First-principles data

Crystal & Case & Method & Remark & Result \\
\hline
Ga2O3 in the amorphous phase & Ga atom (bonded to 4 O; 3.14 Å from the defect) at an O vacancy (charge 0; the missing O was bonded to 3 Ga; nearest metals Ga at 1.5 Å, Ga at 1.7 Å, Ga at 2.0 Å, Ga at 2.8 Å and Ga at 3.1 Å) & r²SCAN & such values missed their lab check; a learned potential made the glass & ⁷¹Ga C_Q 21.7 MHz; EFG asymmetry parameter η 0.49 \\
amorphous In-Ga-Zn oxide (In:Ga:Zn = 1:4:1) & Ga atom (bonded to 5 O; 2.84 Å from the defect) at an O vacancy (charge 0; the missing O was bonded to 3 Ga; nearest metals Ga at 1.6 Å, Ga at 1.7 Å, Ga at 2.4 Å, Ga at 2.8 Å and Ga at 3.2 Å) & r²SCAN & such values missed their lab check; a learned potential made the glass & ⁷¹Ga C_Q -16.0 MHz; EFG asymmetry parameter η 0.62 \\
amorphous InGaZnO4 & Ga atom (bonded to 5 O; 3.96 Å from the defect) at an O vacancy holding one H (charge -1; as H on metal; the missing O was bonded to 1 In, 1 Ga and 1 Zn; nearest metals Ga at 1.4 Å, In at 1.7 Å, Zn at 2.2 Å, Zn at 3.3 Å and In at 3.5 Å) & HSE06 on r²SCAN geometries & such values missed their lab check; a learned potential made the glass; metals trap two of the electrons, and in HSE06 such forms are almost never as stable as charge +1 & ⁷¹Ga C_Q -10.2 MHz \\
amorphous indium-gallium oxide (1:1 In:Ga) & Ga atom (bonded to 4 O; 2.78 Å from the defect) at interstitial H (charge +1; as a hydroxyl; nearest metals In at 2.6 Å, In at 2.7 Å, Ga at 2.8 Å, In at 2.8 Å and Ga at 2.9 Å) & r²SCAN & such values missed their lab check; a learned potential made the glass & ⁷¹Ga C_Q -13.5 MHz; EFG asymmetry parameter η 0.60 \\
In-Ga-Zn oxide (amorphous, 1:1:2 metal atomic ratio) & Ga atom (neighbours O at 1.84, 1.87 and 1.88 Å; H at 1.56 Å; nearest metal Zn at 2.94 Å; 1.56 Å from the defect) at interstitial H (charge -1; as H on metal; nearest metals Ga at 1.6 Å, Ga at 2.4 Å, In at 2.4 Å, Zn at 2.5 Å and Zn at 3.2 Å) & HSE06 on r²SCAN geometries & such values missed their lab check; a learned potential made the glass; usually not the lowest form at this charge & ⁷¹Ga C_Q -20.0 MHz; EFG asymmetry parameter η 0.52 \\
In-Ga-Zn oxide (amorphous, 4:1:1 metal atomic ratio) & Ga atom (bonded to 6 O; 3.90 Å from the defect) at an O vacancy holding two H (charge 0; as two H on metals; the missing O was bonded to 3 In and 1 Zn; nearest metals In at 2.1 Å, In at 2.1 Å, In at 2.1 Å, In at 3.3 Å and In at 3.8 Å) & LAK on r²SCAN geometries & such values missed their lab check; a learned potential made the glass; includes a lasting rearrangement of the glass & ⁷¹Ga C_Q -22.7 MHz \\
In-Ga-Zn oxide (amorphous, 1:3:2 metal atomic ratio) & Ga atom (neighbours O at 1.83, 1.83, 1.83 and 1.89 Å; nearest metal Zn at 2.82 Å; 3.97 Å from the defect) at interstitial H (charge +1; as a hydroxyl; nearest metals Zn at 2.2 Å, Zn at 2.4 Å, Ga at 2.4 Å, Zn at 2.5 Å and Zn at 2.5 Å) & HSE06 on r²SCAN geometries & such values missed their lab check; a learned potential made the glass & ⁷¹Ga C_Q 10.7 MHz; EFG asymmetry parameter η 0.37 \\
amorphous indium-gallium oxide (1:5 In:Ga) & Ga atom (bonded to 5 O; 3.69 Å from the defect) at an O vacancy holding one H (charge +1; as H on metal; the missing O was bonded to 3 Ga; nearest metals Ga at 2.0 Å, Ga at 2.2 Å, Ga at 2.7 Å, Ga at 3.0 Å and Ga at 3.3 Å) & HSE06 on r²SCAN geometries & such values missed their lab check; a learned potential made the glass; includes a lasting rearrangement of the glass & ⁷¹Ga C_Q -9.4 MHz \\
amorphous In-Ga-Zn oxide (In:Ga:Zn = 3:2:1) & Ga atom (bonded to 4 O; 3.97 Å from the defect) at interstitial H (charge +1; as a hydroxyl; nearest metals Ga at 2.4 Å, Zn at 2.5 Å, Ga at 3.1 Å, In at 3.2 Å and Zn at 3.7 Å) & r²SCAN & such values missed their lab check; a learned potential made the glass & ⁷¹Ga C_Q -12.8 MHz; EFG asymmetry parameter η 0.66 \\